First-principles data

Sb7PS12 [Pm] by rev-vdW-DF2 → hole eff. mass (directional harmonic avg.) 0.822 m_0
BrRhTe [P21/m] by rVV10 (remark: doubtful: the gap is so narrow that the bands may be inverted) → hole eff. mass (directional harmonic avg.) 0.705 m_0
MoS3SeV [P1] by DFT (LDA) → DOS within ~0.4 eV of EF 0.568 states/eV per atom
LuO4W (010) [P2/c], slab thickness = 11.0 Å by HSE03 → VBM depth below vacuum 3.58 eV